DFT results

Task: estimate the dielectric-dependent PBE0 result for amorphous Mg2Ta2O7 on GaN (remark: a learned potential made the glass).
Answer: theoretical insulator gap 6.29 eV

Q: What does dielectric-dependent PBE0 give for a 4H-SiC channel with an amorphous La0.6P0.4O1.16N0.5 dielectric (remark: a learned potential made the glass)?
A: The theoretical insulator gap is 5.10 eV.

Q: What does dielectric-dependent PBE0 give for a 4H-SiC channel with an amorphous magnesium titanate dielectric (remark: a learned potential made the glass)?
A: The theoretical insulator gap is 5.24 eV.

Task: estimate the dielectric-dependent PBE0 result for a 4H-SiC channel with an amorphous La0.6Zr0.4O1.7 dielectric (remark: a learned potential made the glass).
Answer: theoretical insulator gap 5.55 eV

Q: What does dielectric-dependent PBE0 give for a gallium nitride channel with an amorphous B2Hf2O7 dielectric (remark: a learned potential made the glass)?
A: The theoretical insulator gap is 7.32 eV.

Q: What does dielectric-dependent PBE0 give for a 4H-SiC channel with an amorphous Hf0.5Mg0.5O1.09N0.27 dielectric (remark: a learned potential made the glass)?
A: The theoretical insulator gap is 4.79 eV.

Task: estimate the dielectric-dependent PBE0 result for a gallium nitride channel with an amorphous Si0.6Al0.4O1.54N0.17 dielectric (remark: a learned potential made the glass).
Answer: theoretical insulator gap 7.86 eV

Q: What does dielectric-dependent PBE0 give for a gallium nitride channel with an amorphous AlGaO3 dielectric (remark: a learned potential made the glass)?
A: The theoretical insulator gap is 5.83 eV.

Task: estimate the dielectric-dependent PBE0 result for amorphous Si1O1.22N0.52 on 4H-SiC (remark: a learned potential made the glass).
Answer: theoretical insulator gap 6.58 eV

Task: estimate the dielectric-dependent PBE0 result for a gallium nitride channel with an amorphous Al0.7Ti0.3ON0.43 dielectric (remark: a learned potential made the glass).
Answer: theoretical insulator gap 4.45 eV

Q: What does dielectric-dependent PBE0 give for amorphous BeTiO3 on GaN (remark: a learned potential made the glass)?
A: The theoretical insulator gap is 5.20 eV.

Task: estimate the dielectric-dependent PBE0 result for a gallium nitride channel with an amorphous Zr0.6Si0.4O2 dielectric (remark: a learned potential made the glass).
Answer: theoretical insulator gap 6.73 eV